DFT results

## Mn2CrGeSe6 (R3)
r²SCAN results
site-resolved magnetic moment (Cr): 2.91 μ_B
site-resolved magnetic moment (Ge): -0.04 μ_B

## SrBaGe3 (Cmcm)
r²SCAN results
mean Bader atomic volume of barium: 28.4 Å^3
mean Bader atomic volume of strontium: 21.6 Å^3
mean Bader atomic volume of germanium: 31.2 Å^3

## C10H10Cl2N2 (C2/c)
r²SCAN+rVV10 results
H–N nearest-neighbor distance: 1.03 Å
C–H nearest-neighbor distance: 1.08 Å
first-neighbor distance r(C–C): 1.38 Å
H–Cl nearest-neighbor distance: 2.41 Å

## Pd3B (Imm2)
r²SCAN results
small-sphere absorption in water over the 400–700 nm range: 20 μm²/μm³
small-sphere absorption in water over the 700–1350 nm range: 4.6 μm²/μm³

## Al4PtLa (Cmcm)
r²SCAN results
electron occupation of the 3p subshell per aluminum atom: 2.1
band center ε_3p − EF of occupied Al states: -3.39 eV

## ZnIn6Sb2 (P-62m)
r²SCAN+rVV10 results
zinc 3d density of states at the Fermi energy per eV per zinc atom: 0.013
indium 5s density of states at the Fermi energy per eV per indium atom: 0.17
indium 5p density of states at the Fermi energy per eV per indium atom: 0.33
antimony 5s density of states at the Fermi energy per eV per antimony atom: 0.070
antimony 5p density of states at the Fermi energy per eV per antimony atom: 0.44

## PtNi2Sr (R-3m)
r²SCAN results
second-order elastic constant C11: 242 GPa
second-order elastic constant C12: 103 GPa
second-order elastic constant C13: 21.7 GPa
second-order elastic constant C33: 128 GPa
second-order elastic constant C44: 12.0 GPa
second-order elastic constant C14: 6.0 GPa

## AuMgLaTe3 (P21/m)
r²SCAN+rVV10 results
electric field gradient Vzz at La: -6.56 ×10²¹ V/m²
EFG asymmetry parameter η at the La site: 0.79
abs(CQ) for La: 32.7 MHz
max. NQR freq. (La): 6.53 MHz
electric field gradient Vzz at Mg: 0.21 ×10²¹ V/m²
EFG asymmetry parameter η at the Mg site: 0.58

## USc3K3Se8 (R-3m)
r²SCAN+rVV10 results
average volume per atom: 27.9 Å^3/atom

## GaAu4Sc5 (P4/mmm)
r²SCAN results
spectral width of the indefinite-permittivity range: 0.00 eV
average interband dielectric loss factor ε″ over the 800–2500 nm band: 26

## Rh6LaP4 (P-6m2)
r²SCAN results
unscreened Drude plasma energy: 2.84 eV
minimum unscreened ħω_p over polarizations: 2.64 eV
ħω of the lowest plasmon: 18.20 eV
percentage of solar radiation absorbed by an opaque slab: 49 %
T_lum (film thickness 10 nm): 20 %
spectral width of the indefinite-permittivity range: 0.00 eV

## PuCsBr5 (P-1)
HSE06 results
calculated band-gap energy: 1.91 eV

## SnGa3Zn4La2 (P-4m2)
r²SCAN results
spectral width of the indefinite-permittivity range: 0.00 eV
average interband dielectric loss factor ε″ over the 800–2500 nm band: 37

## Ir2ScBa3O9 (P-3m1)
r²SCAN results
resistivity × MFP, worst axis: 77.7 ×10⁻¹⁶ Ω m²
degree of spin polarization of the current: -100 %

## Zn2La3Ge (P-3m1)
r²SCAN results
avg. Bader charge (La): 1.23 e
avg. Bader charge (Zn): -0.98 e
avg. Bader charge (Ge): -1.73 e

## Pd8V2Ti (C2/m)
r²SCAN results
density of states at the Fermi level: 0.76 per eV per atom

## V2CuO6 (C2/c)
r²SCAN results
Pugh's ductility index (B/G): 2.15
longitudinal elastic wave velocity (vl): 5.44 km s⁻¹
transverse sound velocity: 2.91 km s⁻¹
average acoustic velocity: 3.25 km s⁻¹
Debye temperature: 412 K
minimal lattice thermal conductivity (k_min): 1.1 W/m-K

## AlCaRbS3 (Cmcm)
r²SCAN+rVV10 results
E above hull: 75 meV atom⁻¹
cohesion energy: 4.45 eV/atom
ρ_calc: 2.61 g/cm3

## Ba2Au3Zn4Ge (P-4m2)
r²SCAN results
Au–Zn nearest-neighbor distance: 2.65 Å
Zn–Ge nearest-neighbor distance: 2.66 Å
Ba–Au nearest-neighbor distance: 3.46 Å

## InMgLiCl6 (P-31c)
r²SCAN results
average electron effective mass: 0.98 m_e

## RuMoVTa (P4mm)
r²SCAN results
mean Bader atomic volume of tantalum: 14.0 Å^3
mean Bader atomic volume of vanadium: 10.4 Å^3
mean Bader atomic volume of molybdenum: 17.2 Å^3
mean Bader atomic volume of ruthenium: 18.7 Å^3

## GaZnCu (Pnma)
r²SCAN results
L* (CIELAB colour): 84
a* (CIELAB colour): 4
yellowness (b*): -1
C* value in CIELAB color space: 4

## Ti6NbIn5 (Cmmm)
r²SCAN results
free-carrier plasma frequency: 1.91 eV
root-mean-square Fermi velocity: 1.83 ×10⁵ m/s
product of electrical resistivity ρ and carrier mean free path λ: 27.0 ×10⁻¹⁶ Ω m²
lowest plasma frequency ωp: 1.76 eV
largest intraband plasma frequency: 2.14 eV
resistivity × MFP along the best axis: 24.1 ×10⁻¹⁶ Ω m²

## SnSr5S6 (C2/m)
r²SCAN+rVV10 results
bulk elastic modulus: 56 GPa

## Sn2AlCaBa2 (Ibam)
r²SCAN results
average volume per atom: 35.0 Å^3/atom

## BiAu3 (Pmmn)
r²SCAN results
interband imaginary permittivity ε″ at 0.5 eV: 72
interband imaginary permittivity ε″ at 0.75 eV: 61
interband imaginary permittivity ε″ at 1 eV: 40
interband imaginary permittivity ε″ at 1.25 eV: 34
interband imaginary permittivity ε″ at 1.5 eV: 28
interband imaginary permittivity ε″ at 2 eV: 21

## C12H32Br2CoO10 (P-1)
HSE06 results
calculated min. direct gap: 4.87 eV

## Rh5La (Imma)
r²SCAN results
unscreened Drude plasma energy: 3.19 eV
minimum unscreened ħω_p over polarizations: 3.14 eV
ħω of the lowest plasmon: 9.91 eV
localized surface plasmon resonance quality factor −ε1/ε2 at 633 nm: 0.40
percentage of solar radiation absorbed by an opaque slab: 30 %
T_lum (film thickness 10 nm): 15 %

## Al15Cu2Pt3La5 (I4mm)
r²SCAN results
Re εr at 633 nm wavelength: -4.3
imaginary dielectric function ε2(633 nm): 22

## Sn3Se4 (R-3m)
r²SCAN+rVV10 results
density of states at the Fermi level: 0.35 per eV per atom

## In3CuMg2 (Cmcm)
r²SCAN results
resistivity × MFP, worst axis: 16.0 ×10⁻¹⁶ Ω m²

## Ga2MnO4 (C2/m)
r²SCAN results
avg. spin mag. moment per Mn (own + induced): 4.97 μ_B